Computed values

According to rev-vdW-DF2//r2SCAN+rVV10, the etch step (*O)2SiF2 + H2(g) → (*O)SiHF2 + *OH (H2 breaking the Si-O back bond; once the site has reacted with 1 HF) on amorphous SiO2 with a surface OH density of 4.1 nm⁻² (cleavage of the 1.61 Å bond of the Si initially coordinated by F at 1.57 and 1.58 Å and O at 1.60 and 1.61 Å, cell area 1.45 nm²) (remark: r2SCAN+rVV10 missed its lab check on barriers; one patch of a glass that a learned potential made; one site of one small amorphous model; the surface is metastable, as it has a lower form) has an activation barrier (from the adsorbed state) of 2.27 eV, a transition-state energy (relative to the separated reactants) of 2.23 eV and a reverse barrier of 1.53 eV.
According to HSE06-D3(BJ)//r2SCAN+rVV10 with a ωB97M-V cluster correction, the etch step (*Si)2(*SiF)SiF + CF2(g) → (*Si)2SiF-CF2-*SiF (CF2 inserting into the Si-Si dimer bond) on Si(100)-(2×1), with one F on each dimer atom (1.18 nm² cell) (remark: r2SCAN+rVV10 missed its lab check on barriers; a barrierless path may exist) has an activation barrier (from the adsorbed state) of 0.34 eV, a transition-state energy (relative to the separated reactants) of 0.05 eV, a reverse barrier of 2.51 eV and an overall barrier (largest rise from any state to a later one) of 0.34 eV.